- In2AlN3 (P-3m1), -1.2% uniaxial strain along [11-20]: HSE06@PBE calculated Eg^dir 1.871 eV
- Al2Cs2Br3F3 (R3m): PBE calculated Eg^dir 2.761 eV